DFT results

formula & space group & system & functional & result \\
\hline
AlCl₃ & R3̄ & - & rev-vdW-DF2 & elastic constant C33 29.04 GPa; elastic constant C44 5.64 GPa; Poisson's ratio νH in the Hill approximation 0.255 \\
PtCu6 & R-3 & - & HSE & elastic constant C33 244.8 GPa; elastic constant C44 39.96 GPa; Poisson's ratio νH in the Hill approximation 0.348; isotropic aggregate VP 4.381 km/s; transverse sound velocity vt of the polycrystalline aggregate 2.113 km/s; Debye temperature derived from elastic moduli 304.6 K \\
Pt₂Cu₂Zn & R3̄m & - & r²SCAN & elastic constant C33 284.6 GPa; elastic constant C44 43.07 GPa; Poisson's ratio νH in the Hill approximation 0.345; isotropic aggregate VP 4.428 km/s; transverse sound velocity vt of the polycrystalline aggregate 2.153 km/s; Debye temperature derived from elastic moduli 301.7 K \\
BaYSe2H & P4/mmm & - & HSE & elastic constant C33 90.68 GPa; elastic constant C44 18.90 GPa; Poisson's ratio νH in the Hill approximation 0.248; isotropic aggregate VP 4.337 km/s; transverse sound velocity vt of the polycrystalline aggregate 2.510 km/s; Debye temperature derived from elastic moduli 278.7 K \\
Ba5As2OSe & P4/mmm & on the lattice of Ba5Sb2OSe & r²SCAN & elastic constant C33 50.26 GPa; elastic constant C44 19.53 GPa; Poisson's ratio νH in the Hill approximation 0.215; isotropic aggregate VP 3.448 km/s; transverse sound velocity vt of the polycrystalline aggregate 2.077 km/s; Debye temperature derived from elastic moduli 204.6 K \\
Sn₂ZrO₄ & P4₂/mbc & - & B3LYP & elastic constant C33 171.2 GPa; elastic constant C44 26.79 GPa; Poisson's ratio νH in the Hill approximation 0.317 \\
NbVInC & P3̄m1 & - & r²SCAN & elastic constant C33 275.8 GPa; elastic constant C44 107.8 GPa; Poisson's ratio νH in the Hill approximation 0.238; isotropic aggregate VP 6.172 km/s; transverse sound velocity vt of the polycrystalline aggregate 3.620 km/s; Debye temperature derived from elastic moduli 488.4 K \\
B2AsP & P-4m2 & - & HSE & elastic constant C33 331.4 GPa; elastic constant C44 178.1 GPa; Poisson's ratio νH in the Hill approximation 0.130; empirically estimated Vickers hardness 23.57 GPa; isotropic aggregate VP 9.322 km/s; transverse sound velocity vt of the polycrystalline aggregate 6.078 km/s \\